Calculated properties

| Crystal | System | Functional | Remark | γ [J/m^2] |
|---|---|---|---|---|
| (100) surface of rock salt (Fm-3m) GaN | at a water chemical potential of -1.5 eV relative to the isolated molecule at 0 K, lowest termination found | r2SCAN+rVV10 | this method missed its lab check | 0.17 |